First-principles data

## BaFe2SnO6 (P4/mmm)
r²SCAN results
net moment: 0.75 μB per atom